With PET-OMAD-S (machine-learned potential), we obtain for In4PNAs2 in Pm, No. 6 an E_mix (ref. In2PAs and In2NAs, both R3m) of 17.67 meV/atom.